- t-ZrO2, Cu_Zr: HSE06 (remark: this charge state isn't settled) shortest Cu–O separation, defect charge +7 1.79 Å, off-center distance of the Cu dopant, charge state +7 1.03 Å, shortest Cu–O separation, defect charge +6 1.80 Å, off-center distance of the Cu dopant, charge state +6 0.92 Å, shortest Cu–O separation, defect charge -2 1.95 Å, off-center distance of the Cu dopant, charge state -2 0.30 Å
- α-Al2O3 (space group R-3c), Y on Al's site: r²SCAN shortest Y–O separation, defect charge +1 2.06 Å, off-center distance of the Y dopant, charge state +1 0.36 Å, shortest Y–O separation, defect charge 0 2.06 Å, off-center distance of the Y dopant, charge state 0 0.32 Å
- organosilicate glass (SiCOH) with CH3/Si = 1/3 (Si30C10O55H30 model), reaction Si-O + HCl → Si-Cl + H-O of one molecule with one Si-O bond, at one 1.65 Å bond picked for a low transition state, with the attacked Si bonded to 3 O and 1 C, and the leaving O to 2 Si at an angle of 122° to the bond: rev-vdW-DF2 on r²SCAN+rVV10 geometries (remark: barely checked against measurements; the glass is a bond-switching model; probably about 0.2 eV too low, to judge by coupled cluster on molecules) transition-state energy relative to the gas-phase molecule and pristine glass 0.73 eV, barrier height from the molecule's lowest-energy configuration adjacent to the bond 1.16 eV
- single Pt atom adsorbed on Cu(100): PBEsol (remark: the same calculation in r2SCAN+rVV10 missed its lab check on metal adatoms) E_b of the adatom relative to the free atom (negative = bound) -5.588 eV
- scission of surface-bound Ti(NH2)I into surface-bound TiI and NH2 on the N/Ti termination of TiN(100): rev-vdW-DF2 Ti-N bond length in the transition state (breaking bond) 3.24 Å, absolute value of the transition-state imaginary frequency, frozen slab 68 1/cm, net Bader charge of the adsorbate at the transition state -0.31 e, zero-point energy contribution to the forward activation barrier -0.01 eV
- bare Mo(110), MoO2Cl2 adsorbed on a full inhibitor layer of butyl(dimethylamino)dimethylsilane (bound by SiMe2(nBu)(NMe2) → SiC8H20N* + ½ H2; 2.0 per nm²), 1.54 nm² cell: r²SCAN+rVV10 (remark: not checked against measurements; the adsorbed precursor is ionized, so this holds only at about one per cell) adsorption energy of the intact molecule, negative when bound -1.21 eV
- hexagonal Nb5Pt3O (space group P63/mcm), r2SCAN structure: LAK average Fermi velocity 3.10 ×10⁵ m/s
- single Mo adatom on W(110) with 0.25 ML Ag substituted into the top layer: r²SCAN+rVV10 (remark: this method missed its lab check on metal adatoms; the added element's arrangement is assumed) E_b of the adatom relative to the free atom (negative = bound) -5.247 eV
- the reaction CuI* + H* → Cu* + HI* on Al-terminated θ-CuAl2(001): r²SCAN+rVV10//rev-vdW-DF2 (remark: the same calculation in rev-vdW-DF2 missed its lab check; a lower path, on which other bonds change too, may exist; only an estimate, as no saddle converged) activation energy relative to the separately adsorbed reactants 1.99 eV
- Si (space group Fd-3m), interstitial Cu at the perfect screw dislocation, Burgers vector 1/2⟨110⟩, line along ⟨110⟩, core structure: glide set, reconstructed with a double period, one defect per 15.4 Å of line: r²SCAN (remark: this method missed its lab check; the clean core has a lower form, which was corrected for) dislocation binding energy of the defect with charge +1, positive if attractive 0.54 eV, dislocation binding energy of the defect with charge 0, positive if attractive 0.77 eV
- gaseous CuCl(CO)⁺, doublet, cation of: carbonylchlorocopper: ωB97X-D3(BJ) Cu–Cl distance 2.088 Å, Cu–C distance 1.967 Å, carbon–copper–chlorine angle 160 deg
- gas-phase reaction Si(CH3)3(OCH3) + Si(CH3)(OSiH3)3 → Si(CH3)4 + Si(OCH3)(OSiH3)3, second reactant: a molecular model of a methyl; surface modeled: a low-k organosilicate: ωB97M-V//ωB97X-D3(BJ) (remark: not checked against measurements) Δ‡H at 298 K (singlet PES, referenced to separated reactants) 220.5 kJ/mol